Computed values

| Formula | Case | Theory | Remark | D(0 K) [eV] |
|---|---|---|---|---|
| gas-phase dissociation GeCl2(py)⁺ → GeCl(py)⁺ + Cl | py: pyridine | ωB97M-V//ωB97X-D3(BJ) | not checked against measurements | 1.79 |
| I⁻ formation from gas-phase MnI(CO)₅⁻ by neutral loss of Mn(CO)₅ | - | ωB97M-V//ωB97X-D3(BJ) | not checked against measurements | 0.86 |
| gas-phase dissociation TeCl(OiPr)⁻ → Te(OiPr) + Cl⁻ | - | ωB97M-V//ωB97X-D3(BJ) | not checked against measurements | 1.10 |
| loss of PH₃⁺ from gaseous Mo(CO)₄(PH₃)⁺ to leave neutral Mo(CO)₄ | - | ωB97M-V//ωB97X-D3(BJ) | not checked against measurements; far from the other functionals | 3.78 |